{"formula": "CaCu4Ga6 intermetallic", "sg": "P-6m2", "xc": "r²SCAN", "resistivity times mean free path along worst axis [×10⁻¹⁶ Ω m²]": 16.2}
{"formula": "KSbP2Se6", "sg": "P21", "xc": "r²SCAN+rVV10", "energy above hull [meV/atom]": 0.0, "cohesive energy [eV/atom]": 3.15, "density [g/cm³]": 4.21, "formation energy with spin-orbit coupling [eV/atom]": -0.441}
{"formula": "Y3Mg2Ir3Zn intermetallic", "sg": "Amm2", "xc": "r²SCAN", "resistivity times mean free path along worst axis [×10⁻¹⁶ Ω m²]": 23.9}
{"formula": "Ba2ZnBiAs (barium zinc bismuth arsenide)", "sg": "Cmc21", "xc": "r²SCAN+rVV10", "states at Fermi level with spin-orbit coupling [per eV per atom]": 0.013}
{"formula": "Na2CePuBr8 (sodium cerium plutonium bromide)", "sg": "P2/m", "xc": "r²SCAN+U shifted to the HSE06 gap", "refractive index at 589 nm (at 38° from a)": 1.69, "refractive index at 589 nm (along b)": 1.75, "refractive index at 589 nm (at 41° from c)": 1.76}
{"formula": "YHf2N3 (yttrium hafnium nitride)", "sg": "Immm", "xc": "r²SCAN", "interband ε2 (3 eV)": 0.58, "interband ε2 (5 eV)": 4.3}
{"formula": "Cu3Ge (copper germanide)", "sg": "Pm-3m", "xc": "r²SCAN", "interband ε2 (0.5 eV)": 23, "interband ε2 (0.75 eV)": 18, "interband ε2 (1 eV)": 35, "interband ε2 (1.25 eV)": 31, "interband ε2 (1.5 eV)": 14, "interband ε2 (2 eV)": 3.7}
{"formula": "FrK5Cl6 (francium potassium chloride)", "sg": "C2/m", "xc": "r²SCAN+rVV10", "distance to the next valence band [eV]": 0.00}
{"formula": "KPb2CuF8 (potassium lead copper fluoride)", "sg": "P-1", "xc": "r²SCAN+SOC", "valence spin splitting [meV]": 0.00, "valence spin splitting coefficient α [eV Å]": 0.00, "conduction spin splitting [meV]": 0.00, "conduction spin splitting coefficient α [eV Å]": 0.00}
{"formula": "Ba2CuMn2F14", "sg": "C2/c", "xc": "r²SCAN+U", "formation energy [eV/atom]": -3.01}
{"formula": "ZnMnIn2O6 (zinc manganese indium oxide)", "sg": "R3", "xc": "r²SCAN+U", "mean Bader charge (Zn) [e]": 1.37, "mean Bader charge (Mn) [e]": 2.00, "mean Bader charge (In) [e]": 1.97, "mean Bader charge (O) [e]": -1.22}
{"formula": "La3Al3Si (lanthanum aluminum silicide)", "sg": "Imm2", "xc": "r²SCAN", "nearest neighbours (Al–Si) [Å]": 2.47, "nearest neighbours (Al–Al) [Å]": 2.57, "nearest neighbours (La–Si) [Å]": 3.24, "nearest neighbours (La–Al) [Å]": 3.26}
{"formula": "Ba3O14P2TeZn3", "sg": "P321", "xc": "HSE06", "calculated least direct gap [eV]": 5.08, "calculated band gap with spin-orbit coupling [eV]": 5.00, "calculated least direct gap with spin-orbit coupling [eV]": 5.07}
{"formula": "K2Ni3F8 (potassium nickel fluoride)", "sg": "C2/m", "xc": "r²SCAN+U shifted to the HSE06 gap", "refractive index at 589 nm (perpendicular to the bc plane)": 1.45, "refractive index at 589 nm (along c)": 1.46, "refractive index at 589 nm (along b)": 1.46}
{"formula": "Sr4Pt3Ag intermetallic", "sg": "Pmm2", "xc": "r²SCAN", "permittivity at 633 nm (ε1)": 1.8, "permittivity at 633 nm (ε2)": 14}
{"formula": "Sr3Pt8In intermetallic", "sg": "R3m", "xc": "r²SCAN", "resistivity times mean free path along worst axis [×10⁻¹⁶ Ω m²]": 26.7}
{"formula": "Y2Ir3CuSi4", "sg": "P-4m2", "xc": "r²SCAN", "colour CIELAB (L*)": 78, "colour CIELAB (a*)": 1, "colour CIELAB (b*)": 14, "colour CIELAB (C*)": 14}
{"formula": "C15 Au2Pb", "xc": "r²SCAN", "elastic constant (C11) [GPa]": 124, "elastic constant (C12) [GPa]": 81.6, "elastic constant (C44) [GPa]": 22.9}
{"formula": "BaZnNiF7", "sg": "P21/c", "xc": "r²SCAN+U", "formation energy [eV/atom]": -2.84}
{"formula": "Rb2Er2PaTe6 (rubidium erbium protactinium telluride)", "sg": "C2/m", "xc": "r²SCAN+rVV10 shifted to the HSE06 gap", "refractive index at long wavelengths": 2.32, "electronic permittivity": 5.38, "refractive index at 589 nm": 2.49, "birefringence at long wavelengths": 0.188, "birefringence at 589 nm": 0.290, "onset of direct absorption at 1 per μm [eV]": 2.25}
{"formula": "CaYRh2As2", "sg": "P-3m1", "xc": "r²SCAN", "bulk modulus [GPa]": 99}
{"formula": "Mn5Sn intermetallic", "sg": "Cmmm", "xc": "r²SCAN", "nearest neighbours (Mn–Mn) [Å]": 2.67, "nearest neighbours (Mn–Sn) [Å]": 2.87}
{"formula": "VCrNiIr", "sg": "Pmmm", "xc": "r²SCAN", "states at Fermi level with spin-orbit coupling [per eV per atom]": 0.80, "cohesive energy with spin-orbit coupling [eV/atom]": 5.03}
{"formula": "Zr5Fe4Rh intermetallic", "sg": "P4/mmm", "xc": "r²SCAN", "magnetisation [T]": 0.22, "spin polarisation at Fermi level [%]": -19}